Crystal, Case, Method, Remark, Gain of s electrons in the atom's sphere (relative to the same atom without the defect)
amorphous In-Ga oxide (In:Ga = 1:5), "Ga atom (with a share of the trapped electrons; neighbours O at 1.89, 1.89 and 1.94 Å; nearest metal Ga at 2.49 Å; 4.55 Å from the defect) at an O vacancy holding one H (charge -1; as H on metal; the missing O was bonded to 3 Ga; nearest metals Ga at 1.6 Å, Ga at 1.8 Å, Ga at 2.5 Å, Ga at 3.4 Å and Ga at 3.6 Å)", r²SCAN, "a learned potential made the glass; metals trap two of the electrons, and in HSE06 such forms are almost never as stable as charge +1", 0.09
a-InGaO (In:Ga = 1:2), "Ga atom (with a share of the trapped electrons; neighbours O at 1.87, 1.95 and 1.97 Å; nearest metal Ga at 2.42 Å; 1.6 Å from the defect) at an O vacancy (charge 0; the missing O was bonded to 3 Ga; nearest metals Ga at 1.4 Å, Ga at 1.6 Å, Ga at 2.3 Å, In at 3.2 Å and In at 3.7 Å)", r²SCAN, a learned potential made the glass; includes a lasting rearrangement of the glass, 0.13
amorphous 2:1:1 indium-gallium-zinc oxide, "In atom (with a share of the trapped electrons; neighbours O at 2.15, 2.22, 2.30, 2.41 and 2.50 Å; nearest metal Ga at 2.80 Å; 1.76 Å from the defect) at an O vacancy holding one H (charge -1; as H on metal; the missing O was bonded to 1 In, 1 Ga and 1 Zn; nearest metals Ga at 1.5 Å, In at 1.8 Å, Zn at 2.1 Å, In at 3.6 Å and In at 3.6 Å)", r²SCAN, "a learned potential made the glass; it may ionize in a larger cell; metals trap two of the electrons, and in HSE06 such forms are almost never as stable as charge +1", 0.11
a-GaZnO (Ga:Zn = 5:1), "Ga atom (with a share of the trapped electrons; neighbours O at 1.89, 1.91 and 1.96 Å; nearest metal Ga at 2.50 Å; 1.57 Å from the defect) at an O vacancy (charge 0; the missing O was bonded to 3 Ga; nearest metals Ga at 1.6 Å, Ga at 1.6 Å, Ga at 2.9 Å, Zn at 3.7 Å and Ga at 3.7 Å)", r²SCAN, a learned potential made the glass, 0.13
amorphous 1:2:1 indium-gallium-zinc oxide, "Ga atom (with a share of the trapped electrons; neighbours O at 1.82, 1.88 and 1.97 Å; nearest metal Ga at 2.44 Å; 1.87 Å from the defect) at an O vacancy (charge 0; the missing O was bonded to 2 Ga and 1 Zn; nearest metals Ga at 1.6 Å, Ga at 1.9 Å, Zn at 2.6 Å, Ga at 3.0 Å and Ga at 3.1 Å)", r²SCAN, a learned potential made the glass, 0.08
amorphous 1:3:2 indium-gallium-zinc oxide, "In atom (with a share of the trapped electrons; neighbours O at 2.08, 2.16, 2.24 and 2.35 Å; nearest metal Ga at 2.70 Å; 2.13 Å from the defect) at an O vacancy with one H 3.8 Å away (charge -1; as H on metal; the missing O was bonded to 3 Ga; the metals nearest to the vacant site are Ga at 1.4 Å, In at 2.1 Å, Zn at 2.4 Å, Ga at 3.3 Å and Ga at 3.4 Å)", r²SCAN, "a learned potential made the glass; metals trap two of the electrons, and in HSE06 such forms are almost never as stable as charge +1", 0.13
amorphous 2:3:1 indium-gallium-zinc oxide, "In atom (with a share of the trapped electrons; neighbours O at 2.13, 2.16, 2.41 and 2.50 Å; nearest metal In at 2.92 Å; 2.57 Å from the defect) at interstitial H (charge -1; as a hydroxyl; nearest metals Ga at 2.4 Å, Ga at 2.5 Å, In at 2.6 Å, Ga at 2.7 Å and In at 2.9 Å)", r²SCAN, "a learned potential made the glass; it may ionize in a larger cell; metals trap two of the electrons, and in HSE06 such forms are almost never as stable as charge +1", 0.22
amorphous 2:1:3 indium-gallium-zinc oxide, "Zn atom (with a share of the trapped electrons; neighbours O at 1.92, 2.03 and 2.11 Å; nearest metal In at 2.49 Å; 4.28 Å from the defect) at interstitial H (charge -1; as a hydroxyl; nearest metals In at 2.3 Å, In at 2.5 Å, Zn at 2.5 Å, Zn at 2.6 Å and Zn at 2.7 Å)", r²SCAN, "a learned potential made the glass; metals trap two of the electrons, and in HSE06 such forms are almost never as stable as charge +1", 0.06
a-InZnO (In:Zn = 1:2), "Zn atom (with a share of the trapped electrons; neighbours O at 1.87, 2.04 and 2.07 Å; nearest metal Zn at 2.41 Å; 1.91 Å from the defect) at an O vacancy with one H 2.9 Å away (charge -1; as H on metal; the missing O was bonded to 1 In and 3 Zn; the metals nearest to the vacant site are Zn at 1.5 Å, Zn at 1.6 Å, Zn at 1.9 Å, In at 2.7 Å and In at 2.9 Å)", r²SCAN, "a learned potential made the glass; metals trap two of the electrons, and in HSE06 such forms are almost never as stable as charge +1", 0.07
amorphous 4:1:1 indium-gallium-zinc oxide, "In atom (with a share of the trapped electrons; neighbours O at 2.13, 2.21, 2.28 and 2.31 Å; nearest metal Ga at 2.60 Å; 1.92 Å from the defect) at an O vacancy with one H 3.2 Å away (charge -1; as H on metal; the missing O was bonded to 2 In, 1 Ga and 1 Zn; the metals nearest to the vacant site are Ga at 1.5 Å, In at 1.9 Å, In at 2.1 Å, Ga at 3.7 Å and In at 3.8 Å)", r²SCAN, "a learned potential made the glass; it may ionize in a larger cell; metals trap two of the electrons, and in HSE06 such forms are almost never as stable as charge +1; includes a lasting rearrangement of the glass", 0.13
a-InGaO (In:Ga = 1:1), "In atom (with a share of the trapped electrons; neighbours O at 2.10, 2.11 and 2.13 Å; nearest metal In at 2.76 Å; 1.49 Å from the defect) at an O vacancy with one H 3.4 Å away (charge -1; as H on metal; the missing O was bonded to 3 In and 1 Ga; the metals nearest to the vacant site are In at 1.5 Å, In at 2.0 Å, Ga at 2.2 Å, In at 3.3 Å and Ga at 3.6 Å)", r²SCAN, "a learned potential made the glass; metals trap two of the electrons, and in HSE06 such forms are almost never as stable as charge +1", 0.15
amorphous Ga-Zn oxide (Ga:Zn = 1:2), "Zn atom (with a share of the trapped electrons; neighbours O at 1.89 and 1.99 Å; nearest metal Zn at 2.41 Å; 4.13 Å from the defect) at interstitial H (charge -1; as a hydroxyl; nearest metals Ga at 2.4 Å, Ga at 2.6 Å, Zn at 2.6 Å, Zn at 2.8 Å and Zn at 3.0 Å)", r²SCAN, "a learned potential made the glass; metals trap two of the electrons, and in HSE06 such forms are almost never as stable as charge +1", 0.15
a-InZnO (In:Zn = 1:5), "Zn atom (with a share of the trapped electrons; neighbours O at 1.93, 1.98 and 2.07 Å; nearest metal Zn at 2.43 Å; 1.5 Å from the defect) at an O vacancy (charge 0; the missing O was bonded to 1 In and 3 Zn; nearest metals Zn at 1.3 Å, Zn at 1.5 Å, Zn at 2.1 Å, In at 2.6 Å and In at 3.4 Å)", r²SCAN, a learned potential made the glass; includes a lasting rearrangement of the glass, 0.06
glassy In₂O₃, "In atom (with a share of the trapped electrons; neighbours O at 2.15, 2.20, 2.22, 2.32 and 2.48 Å; nearest metal In at 2.82 Å; 3.98 Å from the defect) at interstitial H (charge -1; as a hydroxyl; nearest metals In at 2.5 Å, In at 2.6 Å, In at 2.7 Å, In at 2.8 Å and In at 2.9 Å)", r²SCAN, "a learned potential made the glass; it may ionize in a larger cell; metals trap two of the electrons, and in HSE06 such forms are almost never as stable as charge +1; includes a lasting rearrangement of the glass", 0.08
amorphous 3:1:1 indium-gallium-zinc oxide, "In atom (with a share of the trapped electrons; neighbours O at 2.17, 2.28, 2.36, 2.36 and 2.37 Å; nearest metal In at 2.85 Å; 2.47 Å from the defect) at interstitial H (charge -1; as a hydroxyl; nearest metals Zn at 2.3 Å, In at 2.5 Å, Zn at 2.5 Å, In at 2.7 Å and In at 3.0 Å)", r²SCAN, "a learned potential made the glass; metals trap two of the electrons, and in HSE06 such forms are almost never as stable as charge +1", 0.08
a-GaZnO (Ga:Zn = 1:5), "Zn atom (with a share of the trapped electrons; neighbours O at 2.01, 2.04 and 2.05 Å; nearest metal Ga at 2.46 Å; 1.75 Å from the defect) at an O vacancy holding one H (charge -1; as H on metal; the missing O was bonded to 1 Ga and 3 Zn; nearest metals Ga at 1.6 Å, Zn at 1.7 Å, Zn at 2.1 Å, Zn at 2.2 Å and Zn at 3.0 Å)", r²SCAN, "a learned potential made the glass; it may ionize in a larger cell; metals trap two of the electrons, and in HSE06 such forms are almost never as stable as charge +1", 0.07
amorphous 1:3:6 indium-gallium-zinc oxide, "Zn atom (with a share of the trapped electrons; neighbours O at 1.90, 2.05 and 2.19 Å; nearest metal Zn at 2.41 Å; 4.21 Å from the defect) at interstitial H (charge -1; as a hydroxyl; nearest metals Zn at 2.6 Å, Zn at 2.6 Å, Zn at 2.6 Å, Ga at 2.6 Å and Zn at 2.8 Å)", r²SCAN, "a learned potential made the glass; it may ionize in a larger cell; metals trap two of the electrons, and in HSE06 such forms are almost never as stable as charge +1; includes a lasting rearrangement of the glass", 0.07
glassy Ga₂O₃, "Ga atom (with a share of the trapped electrons; neighbours O at 1.88, 1.96 and 2.01 Å; nearest metal Ga at 2.50 Å; 3.27 Å from the defect) at interstitial H (charge -1; as a hydroxyl; nearest metals Ga at 2.4 Å, Ga at 2.4 Å, Ga at 2.5 Å, Ga at 3.0 Å and Ga at 3.2 Å)", r²SCAN, a learned potential made the glass; metals trap two of the electrons, 0.19
amorphous Ga-Zn oxide (Ga:Zn = 2:1), "Ga atom (with a share of the trapped electrons; neighbours O at 1.87, 1.89 and 1.90 Å; nearest metal Ga at 2.63 Å; 1.45 Å from the defect) at an O vacancy (charge 0; the missing O was bonded to 3 Ga; nearest metals Ga at 1.4 Å, Ga at 1.6 Å, Ga at 2.0 Å, Zn at 3.4 Å and Ga at 3.5 Å)", r²SCAN, a learned potential made the glass, 0.07
amorphous 1:4:1 indium-gallium-zinc oxide, "In atom (with a share of the trapped electrons; neighbours O at 2.23, 2.33, 2.41 and 2.53 Å; nearest metal Ga at 3.05 Å; 3.9 Å from the defect) at interstitial H (charge -1; as a hydroxyl; nearest metals Ga at 2.3 Å, Ga at 2.5 Å, Ga at 2.5 Å, Ga at 2.6 Å and Ga at 2.7 Å)", r²SCAN, "a learned potential made the glass; it may ionize in a larger cell; metals trap two of the electrons, and in HSE06 such forms are almost never as stable as charge +1", 0.34
a-InGaZnO₄ at a low density of 4.75 g/cm³, "Ga atom (with a share of the trapped electrons; neighbours O at 1.85, 1.88 and 1.89 Å; nearest metal Zn at 2.45 Å; 4.6 Å from the defect) at interstitial H (charge -1; as a hydroxyl; nearest metals Zn at 2.6 Å, Zn at 2.7 Å, In at 3.0 Å, Ga at 3.5 Å and In at 3.8 Å)", r²SCAN, "a learned potential made the glass; the structure isn't a minimum in HSE06; metals trap two of the electrons, and in HSE06 such forms are almost never as stable as charge +1; includes a lasting rearrangement of the glass", 0.09
amorphous 1:1:4 indium-gallium-zinc oxide, "In atom (with a share of the trapped electrons; neighbours O at 2.07, 2.18, 2.41, 2.46 and 2.55 Å; nearest metal In at 2.94 Å; 3.82 Å from the defect) at interstitial H (charge -1; as a hydroxyl; nearest metals Zn at 2.5 Å, Zn at 2.5 Å, Zn at 2.5 Å, Zn at 2.8 Å and Ga at 3.2 Å)", r²SCAN, "a learned potential made the glass; it may ionize in a larger cell; metals trap two of the electrons, and in HSE06 such forms are almost never as stable as charge +1", 0.14
a-InGaO (In:Ga = 2:1), "In atom (with a share of the trapped electrons; neighbours O at 2.08, 2.25, 2.28, 2.28 and 2.29 Å; nearest metal In at 3.01 Å; 2.08 Å from the defect) at an O vacancy (charge 0; the missing O was bonded to 3 In and 1 Ga; nearest metals In at 2.0 Å, In at 2.1 Å, In at 2.1 Å, Ga at 2.3 Å and Ga at 4.0 Å)", r²SCAN, a learned potential made the glass; it may ionize in a larger cell, 0.08
a-InZnO (In:Zn = 2:1), "In atom (with a share of the trapped electrons; neighbours O at 2.14, 2.15 and 2.22 Å; nearest metal Zn at 2.69 Å; 3.23 Å from the defect) at an O vacancy holding one H (charge -1; as H on metal; the missing O was bonded to 2 In and 2 Zn; nearest metals Zn at 2.1 Å, Zn at 2.2 Å, In at 2.5 Å, In at 2.5 Å and In at 3.2 Å)", r²SCAN, "a learned potential made the glass; the structure isn't a minimum in HSE06; it may ionize in a larger cell; metals trap two of the electrons, and in HSE06 such forms are almost never as stable as charge +1; includes a lasting rearrangement of the glass", 0.27